First-principles data

Within r2SCAN, YScO3 (space group Pnma) is found to have a 1D u_rms(Y) at 0 K of 0.037 Å, a 1D u_rms(Sc) at 0 K of 0.039 Å and a 1D u_rms(O) at 0 K of 0.057 Å.